## freestanding (111)-oriented Hf0.5Zr0.5O2 thin film 6 cation layers thick, cut from the ferroelectric orthorhombic Pca2_1 phase, polar axis c, Hf and Zr in alternate planes, 1×2 cell, with 2 × (OH⁻ added on the positive face and H⁺ added on the negative face), doped with 1 Si for Hf per 91 Å² cell, dopants in the outermost cation layer at the polarization's positive face
PBEsol on r2SCAN+rVV10 geometries results
remark: the same calculation in r2SCAN+rVV10 missed its lab check; includes a lasting rearrangement of the host
segregation energy from the film's middle (negative if favorable): -1.467 eV per Si